First-principles data

HgGa4P4S in R3m was studied in DFT (r2SCAN), where its density equals 4.989 g/cc, its mean NN distance equals 2.356 angstrom, its lattice parameter along the a axis equals 3.884 angstrom, its unit-cell parameter c equals 48.57 angstrom and its ⟨dNN⟩ (S site, 4-fold coordination) equals 2.517 angstrom.
Within hybrid DFT (HSE06), Sr2Ag2Se3 in C2/m is found to have a density of 5.726 g/cc, a mean NN distance of 2.824 angstrom, a lattice parameter along the a axis of 15.81 angstrom, a b of 4.284 angstrom, a unit-cell parameter c of 12.59 angstrom and an angle β between the conventional lattice vectors a and c of 121.3 °.
Within DFT (r2SCAN), Ag3AuTeSe in R3 is found to have a density of 8.371 g/cc, a mean NN distance of 2.635 angstrom, a mean nearest-neighbour (NN) distance of selenium for a coordination number of 7 of 2.845 angstrom and a mean nearest-neighbour (NN) distance of tellurium for a coordination number of 7 of 2.872 angstrom.
Within DFT (r2SCAN), NaLa2TaS6 in R3 is found to have a density of 4.487 g/cc, a mean NN distance of 2.559 angstrom, a lattice parameter along the a axis of 6.990 angstrom, a unit-cell parameter c of 17.69 angstrom and a mean nearest-neighbour distance of S of 2.459 angstrom.
SrLaSbS in R3m was studied in hybrid DFT (HSE06), where its density equals 4.984 g/cc, its mean NN distance equals 3.115 angstrom, its lattice parameter along the a axis equals 4.483 angstrom, its unit-cell parameter c equals 21.85 angstrom and its ⟨dNN⟩ (Sb site, 6-fold coordination) equals 3.218 angstrom.
Mg2ZnCd2S5 in Imm2 was studied in DFT (r2SCAN), where its density equals 3.599 g/cc, its mean NN distance equals 2.423 angstrom, its lattice parameter along the a axis equals 4.013 angstrom, its b equals 20.09 angstrom, its unit-cell parameter c equals 5.714 angstrom and its mean nearest-neighbour (NN) distance of zinc for a coordination number of 4 equals 2.357 angstrom.
YZnNiPb2 in I-4m2 was studied in DFT (r2SCAN), where its density equals 9.398 g/cc, its mean NN distance equals 2.785 angstrom, its lattice parameter along the a axis equals 4.307 angstrom, its unit-cell parameter c equals 11.95 angstrom and its ⟨dNN⟩ (Pb site, 5-fold coordination) equals 2.696 angstrom.
Within DFT (PBEsol), MgSi2 in R-3m is found to have a density of 2.345 g/cc, a mean NN distance of 2.533 angstrom, a lattice parameter along the a axis of 3.714 angstrom, a unit-cell parameter c of 14.31 angstrom and a ⟨dNN⟩ (Si site, 7-fold coordination) of 2.652 angstrom.
Within DFT (r2SCAN), FrAlS2 in C2/c is found to have a density of 4.003 g/cc, a mean NN distance of 2.634 angstrom, a lattice parameter along the a axis of 7.641 angstrom, a b of 12.66 angstrom, a unit-cell parameter c of 5.812 angstrom and an angle β between the conventional lattice vectors a and c of 112.0 °.
ordered Cs0.75Rb1.25S in Pm was studied in hybrid DFT (HSE06), where its density equals 3.442 g/cc, its mean NN distance equals 3.348 angstrom, its lattice parameter along the a axis equals 8.503 angstrom, its b equals 5.254 angstrom, its unit-cell parameter c equals 10.31 angstrom and its angle β between the conventional lattice vectors a and c equals 90.17 °.
Within DFT (r2SCAN), NaK2AgO2 in I4/mmm is found to have a density of 3.151 g/cc, a mean NN distance of 2.284 angstrom, a lattice parameter along the a axis of 5.526 angstrom, a unit-cell parameter c of 8.322 angstrom and a ⟨dNN⟩ (Na site, 2-fold coordination) of 2.154 angstrom.
Rb2LaScS4 in P-3m1 was studied in DFT (r2SCAN), where its density equals 3.629 g/cc, its mean NN distance equals 2.920 angstrom, its lattice parameter along the a axis equals 4.084 angstrom, its unit-cell parameter c equals 15.30 angstrom and its ⟨dNN⟩ (La site, 6-fold coordination) equals 2.870 angstrom.